Crystal & Symmetry & Method & Result \\
\hline
CaSc$_2$Cu$_3$ & P4/mmm & r2SCAN meta-GGA & G 32.0 GPa; tensile modulus 83.6 GPa; Poisson's coefficient ν 0.30; mass density 4.81 g/cm^3; modulus of hydrostatic compression 71.3 GPa; universal anisotropy index A^U 0.16 \\
NaAsS$_2$ & P2$_1$/c & r2SCAN meta-GGA & modulus of hydrostatic compression 18.0 GPa \\